- borophosphosilicate glass (BPSG) with 3 B and 2 P atoms per 14 Si atoms (Si₂₈B₆P₄O₇₅ cell), one N2 molecule: r2SCAN on r2SCAN+rVV10 geometries (remark: not checked against measurements; the glass is a bond-switching model) solution energy at the lowest site (from the free gas, negative if bound, median over 5 cells) 0.00 eV
- polar orthorhombic (Pca21) HfO₂ with Ce on 6.25% of the cation sites, (111) film with ε_xx = ε_yy = -1% in the film plane, one Hf₃₀Ce₂O₆₄ SQS supercell, homogeneous reversal via space group Pbcm, O atoms traversing the cation planes: PBEsol (remark: not checked against measurements) switching barrier 157.6 meV per formula unit, energy of the reversed state relative to the start, with the dopants left in place 2.8 meV per formula unit, spontaneous polarization (half the charge switched along c) 68.4 μC/cm²